scandium hafnium nitride ScHf<sub>2</sub>N<sub>3</sub> (#164), Zr substituting for Hf (Zr<sub>Hf</sub>), site fraction 1/8 | SOGGA | N(E) within ~0.4 eV of E<sub>F</sub> 0.269 states/eV per atom
SrIn8 (I4/mmm), neutral Sr interstitial, 27-atom cell, In-rich | DFT-HSE06 (remark: doubtful: it includes the strain energy of another functional's geometry) | formation energy E<sub>f</sub> 1.30 eV
MgYSn<sub>2</sub> intermetallic (#121) | DFT-r2SCAN | cell parameter a 8.182 Å | lattice parameter c 11.95 Å
CdZnSiGeAs<sub>4</sub> (#82) | HSEsol | theoretical band gap E<sub>g</sub> 1.43 eV
V, (0001) slab, roughly 11 angstroms thick | DFT-HSE06 | E<sub>vac</sub> − E<sub>F</sub> 3.98 eV
barium platinum indium oxide Ba<sub>2</sub>PtInO<sub>6</sub> (#225), C substituting for O (C<sub>O</sub>), site fraction 1/24 | DFT-r2SCAN | substitutional energy 5.24 eV
RhPt<sub>5</sub> intermetallic, (100) slab, approximately 10 Å thick, with Ni on the outermost Pt sites | DFT-r2SCAN | theoretical band gap E<sub>g</sub> 0.00 eV
Ti<sub>2</sub>CrCo intermetallic (#123), (110)-oriented surface, 10.4-Å-thick slab | DFT-PBEsol | N(E) within ~0.2 eV of E<sub>F</sub> 0.990 states/eV per atom | spin polarization near E<sub>F</sub> -21.75 % | maximum site-projected spin moment 2.126 μ_B
Sc3Sn3Si2 (P-62m) | OFR2 (remark: doubtful: it includes the strain energy of another functional's geometry) | excess enthalpy over a mechanical mixture of P-62m Sc<sub>3</sub>Si<sub>5</sub> and P-62m Sc<sub>3</sub>Sn<sub>5</sub> 19.40 meV per atom
NiPS (P21/c) | HSE12s | theoretical band gap E<sub>g</sub> 0.00 eV
Sc<sub>2</sub>Ru<sub>3</sub>Sn intermetallic (#164) | DFT-r2SCAN | N(E) within ~0.4 eV of E<sub>F</sub> 0.713 states/eV per atom
HfTaSi (P4/nmm), (100) surface, 5.7 Å film | HISS | theoretical band gap E<sub>g</sub> 0.00 eV
lithium iridium silicide Li<sub>2</sub>IrSi<sub>3</sub> (#194) | AM05 | N(E) within ~0.4 eV of E<sub>F</sub> 0.280 states/eV per atom
La3Y3P2As4 (C2) | DFT-PBEsol | theoretical band gap E<sub>g</sub> 0.00 eV
CaNiIn<sub>4</sub> intermetallic (#63), (110)-oriented surface, 12.7-Å-thick slab | DFT-PBEsol | N(E) within ~0.2 eV of E<sub>F</sub> 0.475 states/eV per atom
lanthanum palladium ruthenium germanide La<sub>2</sub>Pd<sub>3</sub>RuGe<sub>4</sub> (#115), neutral La vacancy (V<sub>La</sub>), 30-site supercell, all Δμ = 0 relative to the elemental phases | r²SCAN+SOC (remark: doubtful: it includes the strain energy of another functional's geometry) | formation energy E<sub>f</sub> 4.43 eV